Simulation summary

Crystal  Symmetry  System  Functional  Remark  Result
zinc blende gallium(III) phosphide  F$\bar{4}$3m, No. 216  tantalum-on-gallium substitution (TaGa), net spin 1 μB at charge +1 and 2 μB at charge 0  HSE06 hybrid DFT  such values missed their lab check  PL band width W(0 K) for electron capture by the +1 state 0.13 eV; emission bandwidth at 0 K for hole capture by a center of charge 0 0.13 eV
otherwise H-covered Si(111)  -  band of the rock of GeH3 bonded to Si (mixed with the motion of the slab's own bonds; 4 modes per cell) at the reacting site after the step Ge2H6(g) → GeH3* + GeH3* (at two neighbouring top atoms (bare Si and bare Si)), 1.2 nm² cell  r2SCAN+rVV10  the product may have lower forms; less sure, as it couples to atoms that were held  share of the assigned vibration in the band 76 %
intermetallic CuPd  Pm$\bar{3}$m, No. 221  in shear on (110) along [1-11], other stresses relaxed  r2SCAN meta-GGA  past the first instability in r2SCAN  stored elastic energy under 7% shear deformation 4.6 meV per atom; stored elastic energy under 7.9% shear deformation 5.6 meV per atom; stored elastic energy under 8.8% shear deformation 6.6 meV per atom; stored elastic energy under 10.5% shear deformation 8.5 meV per atom; stored elastic energy under 11.4% shear deformation 9.5 meV per atom; stored elastic energy under 11.8% shear deformation 9.9 meV per atom
layered hexagonal ZnO alloyed with Cd (25% of the cation sublattice), flat layers imposed  -  clamped to the wurtzite phase's (0001) plane at +3% biaxial strain, one quasi-random Zn36Cd12O48 cell  DFT (PBEsol)  not checked against measurements  energy difference from the wurtzite film, E − E$_{film}$(wurtzite) 107.2 meV per formula unit
reaction Ti(N(CH3)2)3(Cp)* → Ti(N(CH3)2)3* + (Cp)* on Si-terminated C54-TiSi2(111) precovered with 13.2 H per nm²  -  1.82 nm² cell  harmonic transition-state theory on optB88-vdW//rev-vdW-DF2  the same calculation in rev-vdW-DF2 missed its lab check on clean surfaces' barriers; the surface itself rearranges; the layer rearranges into a lower form than its reference; counts from the reactant's rearranged layer; the top may be too high, as its layer is in a higher form than the reactant's; the search may have missed a lower arrangement of the layer; may include a further rebuilding of the surface; may be too fast, as any rise to the separated fragments isn't counted  log₁₀ of the forward rate constant k$_{f}$ (s⁻¹) at 200 °C -5.4; log₁₀ of the forward rate constant k$_{f}$ (s⁻¹) at 300 °C -2.1; log₁₀ of the forward rate constant k$_{f}$ (s⁻¹) at 400 °C 0.1
ZnO(10$\bar{1}$0)-supported In_4 (clean surface, wurtzite phase)  -  lowest form found, unreacted with the surface  r2SCAN+rVV10  this method missed its lab check  E$_{b}$ = [n E$_{adatom}$/slab − E$_{cluster}$/slab − (n − 1) E$_{slab}$]/n 0.10 eV; E$_{detach}$ (one atom to an isolated adatom) 0.35 eV; binding energy per atom relative to free atoms (positive = bound) 2.44 eV; ΔE of fission into supported clusters of size 2 and 2 0.78 eV
amorphous In-Ga-Zn oxide (In:Ga:Zn = 1:4:1)  -  O atom (bonded to 3 Ga; 3.84 Å from the defect) at interstitial H (charge -1; as H on metal; nearest metals In at 1.7 Å, Ga at 2.6 Å, In at 2.7 Å, Ga at 2.8 Å and Zn at 2.8 Å)  r2SCAN meta-GGA  such values missed their lab check; a learned potential made the glass; usually not the lowest form at this charge  C_Q (e²qQ/h) of ¹⁷O 5.76 MHz; electric-field-gradient (EFG) asymmetry η 0.36
amorphous In-Ga-Zn oxide (In:Ga:Zn = 1:3:6)  -  H atom (neighbours Zn at 1.61 Å (which has 3 O), Zn at 1.80 Å (4 O); nearest O at 2.60 and 2.74 Å) at an O vacancy with one H 2.5 Å away (charge -1; as H on metal; the missing O was bonded to 1 Ga and 2 Zn; the metals nearest to the vacant site are Zn at 1.3 Å, Ga at 1.7 Å, Ga at 2.8 Å, Zn at 2.9 Å and Zn at 3.4 Å)  r2SCAN meta-GGA  such values missed their lab check, which had only other elements; a learned potential made the glass; metals trap two of the electrons, and in HSE06 such forms are almost never as stable as charge +1  ²H C_Q 0.050 MHz; electric-field-gradient (EFG) asymmetry η 0.71
Ru(CH2CHCHCH2)(PhEt) adsorbed on Ru(10-15) precovered with 1.2 PhEt per nm²  -  1.69 nm² cell, PhEt: ethylbenzene  r2SCAN+rVV10//rev-vdW-DF2  the same calculation in rev-vdW-DF2 missed its lab check on clean surfaces; an adsorbate's ring lies on the surface, and has nearly left its metal  adsorption energy, with more negative values meaning stronger binding -5.47 eV; E$_{ads}$ − E$_{ads}$(clean surface), positive if weaker -0.39 eV
zinc blende GeSi  -  gold-on-germanium substitution (AuGe), ordered model, charge +1, no free-carrier scattering, 1e20 defects/cm³  PBEsol (partly with r2SCAN force constants) + T-matrix and Boltzmann transport  the same calculation in r2SCAN missed its lab check on dopants that give free carriers; rough, as its electronic state depends on the k-points; the real, disordered material conducts heat much less well; the force constants are rough  κ$_{L}$ (300 K, defect mass perturbation only) 44.2 W/(m K); phonon thermal conductivity at 300 K with defect-induced force-constant changes but no mass difference 25.6 W/(m K)
2L AlS with GaSe-type layers in antiparallel orientation and AbbA BaaB registry  -  sites lettered from the bottom, anions in capitals  rev-vdW-DF2  not checked against measurements  spacing of the atomic planes bounding the van der Waals gap 3.192 angstrom; interlayer shear mode of rigid layers 19.7 cm^-1; interlayer breathing mode frequency in the rigid-layer approximation 41.5 cm^-1
amorphous In-Zn mixed oxide with a molar In-to-Zn ratio of 5:1  -  Zn atom (neighbours O at 1.96 and 1.97 Å; H at 1.64 Å; nearest metal Zn at 2.73 Å; 1.47 Å from the defect) at an O vacancy with one H 2.3 Å away (charge -1; as H on metal; the missing O was bonded to 1 In and 2 Zn; the metals nearest to the vacant site are Zn at 1.5 Å, Zn at 1.6 Å, In at 1.8 Å, In at 3.0 Å and In at 3.7 Å)  LAK on r2SCAN geometries  such values missed their lab check; a learned potential made the glass; it may ionize in a larger cell; metals trap two of the electrons, and in HSE06 such forms are almost never as stable as charge +1  ⁶⁷Zn NQCC (C_Q) 7.9 MHz; electric-field-gradient (EFG) asymmetry η 0.85
cristobalite-like germanium diselenide  I$\bar{4}$2d, No. 122  cobalt-on-germanium substitution (CoGe), in the growth that favours it most, with chemical potentials relative to the elements of -0.5 eV for Co and -0.27 eV for Ge  r2SCAN+rVV10 with HSE06 band edges  an unsure finite-size correction; not checked against measurements  energy of formation for net charge -4 with the electron chemical potential at the VBM 9.62 eV; energy of formation for net charge -5 with the electron chemical potential at the VBM 11.80 eV
rhodium metal  Fm$\bar{3}$m, No. 225  (111) cleavage through a layer of substitutional Ca on Rh sites, 4.0 Ca per nm² or 1 per 4 primitive cells of the plane, neutral cell, cut between atomic planes 2.19 Å apart, with Ca on the relaxed surface after cleaving  r2SCAN meta-GGA  r2SCAN probably overstates the clean faces' magnetism  WF (of the face with Ca) 2.98 eV
amorphous Ga-Zn mixed oxide with a molar Ga-to-Zn ratio of 2:1  -  Ga atom (bonded to 4 O; 3.48 Å from the defect) at an O vacancy (charge +2; the missing O was bonded to 2 Ga and 2 Zn; nearest metals Ga at 2.1 Å, Zn at 2.2 Å, Ga at 2.4 Å, Ga at 3.5 Å and Zn at 3.5 Å)  LAK on r2SCAN geometries  such values missed their lab check; a learned potential made the glass; includes a lasting rearrangement of the glass  C_Q (e²qQ/h) of ⁷¹Ga 13.5 MHz
amorphous In-Zn mixed oxide with a molar In-to-Zn ratio of 1:1  -  Zn atom (bonded to 4 O; 3.55 Å from the defect) at interstitial H (charge -1; as a hydroxyl; nearest metals In at 2.5 Å, In at 2.7 Å, In at 2.8 Å, In at 2.8 Å and In at 3.1 Å)  r2SCAN meta-GGA  such values missed their lab check; a learned potential made the glass; it may ionize in a larger cell; metals trap two of the electrons, and in HSE06 such forms are almost never as stable as charge +1  ⁶⁷Zn NQCC (C_Q) -15.9 MHz; electric-field-gradient (EFG) asymmetry η 0.72
Zn2SnO4 (P4122) with Ti on 3.12% of the Zn sites (7.7×10²⁰ cm⁻³)  -  periodic array of neutral dopants, site beside 6 O, at the undoped r2SCAN lattice, no spin-orbit coupling  r2SCAN meta-GGA  not checked against measurements; one dopant per cell can't show mixed charge states  number of free electrons per dopant atom 1
alpha-quartz silicon dioxide  -  sulfur–hafnium defect pair (SO–HfSi), charge +1, spin 1/2, about C1 symmetry, nucleus: Hf with 5 O at 1.89 to 2.54 Å and 1 S at 2.74 Å, part of the defect, 2.74 Å from the atom with the most spin  DD-PBE0 on HSE06 geometries  -  integrated spin magnetization in the atom's Voronoi volume -0.011 electrons
amorphous oxide with a metal composition of In:Ga:Zn = 10:1:1  -  O atom (bonded to 3 In; 1.79 Å from the defect) at interstitial H (charge +1; as a hydroxyl; nearest metals Zn at 2.5 Å, In at 2.8 Å, In at 2.9 Å, In at 2.9 Å and In at 3.0 Å)  HSE06 on r2SCAN geometries  such values missed their lab check; a learned potential made the glass  C_Q (e²qQ/h) of ¹⁷O -4.54 MHz
hexagonal germania  -  manganese-on-germanium substitution (MnGe)  HSE06 hybrid DFT  -  d$_{min}$(Mn–O), q = +1 1.67 angstrom; Mn dopant offset from the lattice site at q = +1 0.04 angstrom; d$_{min}$(Mn–O), q = 0 1.75 angstrom; Mn dopant offset from the lattice site at q = 0 0.08 angstrom; d$_{min}$(Mn–O), q = -1 1.82 angstrom; Mn dopant offset from the lattice site at q = -1 0.19 angstrom
hafnium monocarbide  Fm$\bar{3}$m, No. 225  tungsten diffusing by the vacancy mechanism, on Hf's site, paired with a vacancy of Hf, rich limits set by the pure elements or spontaneous vacancies, ignoring other compounds  optB86b-vdW on r2SCAN geometries  the same calculation in r2SCAN missed its lab check; a lower path may be missing; diffusion in real samples may be far faster  diffusion activation energy at the equilibrium vacancy concentration under Hf-rich conditions 13.74 eV; diffusion activation energy at the equilibrium vacancy concentration under C-rich conditions 12.32 eV
m-hafnia  -  tin–tin defect pair (SnHf–SnHf), charge -1, spin 1/2, about C1 symmetry, nucleus: O with 2 Hf at 2.02 to 2.10 Å and 1 Sn at 2.09 Å, 2.09 Å from the atom with the most spin  DD-PBE0 on HSE06 geometries  this charge is never the stable one  isotropic ¹⁷O HFCC -66.0 MHz; anisotropic part b of the ¹⁷O hyperfine interaction (A∥ = a$_{iso}$ + 2b) -9.05 MHz; e²qQ/h for ¹⁷O -2.81 MHz; integrated spin magnetization in the atom's Voronoi volume 0.060 electrons
iridium  Fm$\bar{3}$m, No. 225  randomly distributed Ge_Ir substitutional defects, 5.8 per 100 lattice sites  r2SCAN on PBEsol geometries  -  DOS at E$_{F}$ 0.84 states/(eV atom)
fluorite calcium fluoride  -  magnesium interstitial defect ($\mathrm{Mg_{i}}$), in the lowest form on its migration path  DFT (PBEsol)  a rival form or path lies close; not checked against measurements  elastic dipole P at charge +2, Fermi level at the valence band maximum, with P$_{ij}$ = P δ$_{ij}$ (positive for expansion of the host) 8.9 eV
monoclinic zirconium dioxide  P2$_{1}$/c, No. 14  tantalum-on-zirconium substitution (TaZr), charge 0, spin 1/2, about C1 symmetry, nucleus: Ta with 7 O at 2.01 to 2.23 Å, part of the defect and with the most spin  HSE06 hybrid DFT  transition-metal guests' couplings missed their lab check; much of the isotropic part may be the PAW potential's error; the PAW potential made test molecules' isotropic parts too large; the orbital term is left out, and may be large; the isotropic part lacks core polarization; in a test radical the isotropic part was over 25% off the all-electron value  isotropic part a$_{iso}$ of the ¹⁸¹Ta hyperfine tensor -445 MHz
amorphous In-Zn oxide (In:Zn = 2:1)  -  In atom (bonded to 6 O; 3.48 Å from the defect) at an O vacancy (charge 0; the missing O was bonded to 1 In and 2 Zn; nearest metals Zn at 1.7 Å, In at 1.8 Å, Zn at 2.4 Å, In at 3.5 Å and In at 3.5 Å)  LAK on r2SCAN geometries  such values missed their lab check, which had only other elements; a learned potential made the glass; includes a lasting rearrangement of the glass  C_Q (e²qQ/h) of ¹¹⁵In -161 MHz
protonolysis reaction SiCl(CH$_{3}$)$_{3}$(g) + PH$_{3}$(g) → CH$_{3}$SiCl(CH$_{3}$)PH$_{2}$(g) + CH$_{4}$(g)  -  -  ωB97M-V//ωB97X-D3(BJ)  this method missed its lab check on activation energies  ΔH‡(298 K) relative to separated reactants on the singlet surface 275.0 kJ/mol
hydrolytic cleavage of the zirconium–oxygen bond of the ZrO$_{2}$ model compound Zr(OH)$_{3}$-OZr(OH)$_{3}$ facilitated by aqueous NH$_{3}$  -  3 further explicit waters, etchant at 1 mol/L, hydrolysis  LC-ωPBE-D3(BJ)/SMD//B3LYP-D4  this method missed its lab check; the change with temperature is unreliable; rough, as its top isn't a saddle; the metal has fewer neighbors than in many solids, so may react far more easily than its film; the metal may hold too few waters; ωB97M-V's barriers on metals are below measured ones; forms with a further bridge, which can be much lower, were left out  log10 of the Eyring rate constant per bond (s⁻¹) at 80 °C and 1 M etchant 6.1
fluorinated monoclinic ZrO$_{2}$($\bar{1}$11) surface at a F coverage of 18.0 nm⁻²  -  reaction ZrI4* → Zr vacancy + ZrI4(g) at a top Zr atom (originally bonded to 6 F; already out on the surface, 6.4 Å from its lattice site), in a rebuilt form of the surface, 1.33 nm² cell  ωB97M-V//r2SCAN+rVV10  not checked against measurements; a state may be metastable; includes a rearrangement of the surface; the surface has many rebuilt forms, and lower ones may exist; the surface is metastable, as it has a lower form  etch product desorption energy 2.27 eV
α-Al2O3  R-3c  Hf on Al's site next to Zr on Al's site, charge +1, spin 1/2, about C3 symmetry, nucleus: O with 3 Al at 1.85 to 2.01 Å and 1 Hf at 2.00 Å, 4.04 Å from the atom with the most spin, mean of 3 alike  PBEsol on HSE06 geometries  the sign means little, as η is near 1  e²qQ/h for ¹⁷O 2.26 MHz
BP (F-43m) with O on 1.56% of the P sites (6.7×10²⁰ cm⁻³)  -  periodic array of neutral dopants, at the undoped r2SCAN lattice, site symmetry 3m, no spin-orbit coupling  r2SCAN meta-GGA  not checked against measurements  ΔE on doping, lowest split VBM level (majority spin) -0.107 eV; spectral weight of the lowest component of the split valence band maximum in the majority-spin channel 23 %; doping-induced shift of the second-lowest level of the split valence band edge (majority spin) -0.057 eV; spectral weight of the second-lowest VBM-derived level (majority spin) 64 %; shift on doping of the third-lowest level into which the valence band edge splits, majority spin 0.328 eV; spectral weight of the third-lowest level into which the valence band edge splits, majority spin 9 %
the gas-phase ligand exchange SiHCl3 + GeH4 → SiH2Cl2 + GeH3Cl  -  -  CCSD(T)//ωB97X-D3(BJ)  not checked against measurements  Δ$_{r}$H(298 K) 29.1 kJ/mol